According to r2SCAN+rVV10, the etch step (*O)SiF3 + HCl(g) → *OH + SiClF3(g) (HCl breaking the last Si-O back bond; once the site has reacted with 3 HF) on siloxane-terminated α-quartz SiO$_2$(0001), bare (simulation cell of 1.44 nm²) has a zero-point energy term ΔZPE in the reaction barrier from the adsorbed state of -0.02 eV, a zero-point correction to the barrier measured from the separated reactants of 0.01 eV, a ZPE(adsorbed reactant state) − ZPE(separated reactants) of 0.03 eV and a zero-point energy correction to the reaction energy from separated reactants to separated products of 0.10 eV.
At the r2SCAN+rVV10 level, the reaction AlCl3(g) → AlCl2* + Cl* (dissociative adsorption; the two halves go to the two atoms of one dimer) at whichever two nearby dimer atoms give the lowest path (bare Ge and bare Ge) on unpassivated, adsorbate-free Ge(001) surface, 2×1 (A = 2.56 nm² per surface cell) (remark: the saddle may be that of another motion) shows a ZPE shift of the forward reaction barrier, from the adsorbed state of -0.01 eV and a difference in zero-point energy between the transition state and the separated reactants of 0.02 eV.
According to r2SCAN+rVV10, the etch step Cl2(g) → Cl (on a further Si) + Cl (on a further Si), with the surface's Si-Si and Si-Si parted, and Si-F formed (the first reaction of Cl2 near the Si-Si back bond of (*Si)SiF3; once the site has reacted with 2 F2) on Si(111), with one F on each top Si atom (1.15 nm² cell) (remark: an adsorbed atom starts beneath the surface) has a zero-point energy term ΔZPE in the reaction barrier from the adsorbed state of -0.02 eV, a zero-point correction to the barrier measured from the separated reactants of 0.00 eV and a ZPE(adsorbed reactant state) − ZPE(separated reactants) of 0.01 eV.